Calculated properties

At the PET-MAD-S 1.6 (machine-learned potential) level, HfTiMo₂Si₄ in Pm (remark: doubtful: it relaxed to a cell whose proportions differ from the given one's by over 8%) shows a polycrystalline shear modulus in the Voigt-Reuss-Hill approximation of 99.09 GPa, a VRH-averaged elastic modulus E of 250.1 GPa, a polycrystalline Poisson's ratio ν (Hill average) of 0.262, a longitudinal wave speed cL in a polycrystal of 6.431 km/s, a transverse wave speed cT in a polycrystalline solid of 3.653 km/s and a Debye temperature from elastic constants of 492.1 K.

According to optB88-vdW, Sn₂SSeTe₂ in P3m1 has a bulk modulus K of 29 GPa.

At the MACE-MPA-0 (machine-learned potential) level, TiS2 in Pca21 (remark: without LO-TO splitting) shows a highest optical phonon frequency at Γ of 331 1/cm.

At the DFT-HSE06 level, beta1-Cu₃Al in Fm3̄m ((111)-plane biaxial strain: +2%) shows a volume of 12.9 Å³/atom.

According to SevenNet-l3i5 (machine-learned potential), anti-ThCr2Si2-type La₂BiO₂ ((001)-plane biaxial strain: +0.8%) has a volume of 24.1 Å³/atom.

At the MACE-MPA-0 (machine-learned potential) level, Ba₃SiSe₃SO in Cm shows a transverse wave speed cT in a polycrystalline solid of 1.836 km/s and a Debye temperature from elastic constants of 195.4 K.

According to DFT-r2SCAN, VW₂CN₂ in C2 (external pressure of 10 GPa) has an a-axis length of 6.196 angstrom, a lattice parameter b of 4.883 angstrom, a lattice parameter c of 3.936 angstrom, a crystallographic density Dx of 13.38 g/cm³, a mean distance to the closest neighbouring atom of 2.117 angstrom and a minimum first-shell coordination distance d_min of C of 2.121 angstrom.

At the DFT-r2SCAN level, BaLuO6Br in P312 (at 3 GPa) shows a lowest Γ-point phonon frequency excluding acoustic modes (imaginary reported as negative) of -38.61 1/cm, an average ε∞ of 3.606 and a mean long-wavelength refractive index of 1.899.

At the DFT-HSE06 level, SrNiTeO₆ in P312 ((0001)-plane biaxial strain: +1.2%) shows a computed band gap of 3.13 eV.

According to DFT-PBEsol, Ti₃TaGa₂N₂ in P3m1 has a volume of 12.9 Å³/atom.

At the DFT-r2SCAN level, TiRh2Ge2 in I4/mmm (+1% biaxial strain in the (001) plane) (remark: without LO-TO splitting) shows a highest optical phonon frequency at Γ of 339 1/cm.

According to revTPSS, rock-salt SrO in Fm-3m has an E_form of -2.77 eV per atom. In the lab, SrO (Fm-3m) shows a formation enthalpy of -592 kJ/mol, or -3.07 eV/atom (298 K).